First-principles data

HfZrTiAlN (Amm2), 1 + 1 superlattice; HISS; theoretical band gap: 0.00 eV
Pd6CuAuIn2 (C2), 1 + 1 superlattice; hybrid DFT (HSE06); theoretical band gap: 0.00 eV
orthorhombic SiS2; GW (G₀W₀@r²SCAN); theoretical band gap: 5.03 eV
MoO2 (R3m); hybrid DFT (HSE06); theoretical band gap: 1.12 eV